Computed values

When ScAlCO (P63mc) is calculated with G₀W₀@r2SCAN, the calculated band gap by G0W0 is 2.58 eV.
When the UReB3(10-12) surface (P63/mmc) is calculated with DFT (r2SCAN), the work function is 4.05 eV.